First-principles data

Si (Fd-3m) with Mg on 1.56% of the Si sites (7.7×10²⁰ cm⁻³), periodic array of neutral dopants, at the undoped r2SCAN lattice by DFT-r2SCAN (remark: not checked against measurements) => computed change in the band gap from the dopants' lattice strain alone 0.015 eV